DFT results

| compound | space group | system | theory | remark | ν_res for phonon scattering [THz] |
|---|---|---|---|---|---|
| 4H-SiC | P63mc | interstitial P, 4H polytype, charge +1 | r2SCAN + T-matrix | not checked against measurements; the defect's scattering is probably a little low; a weak resonance can come from the cell's size | 5.0 |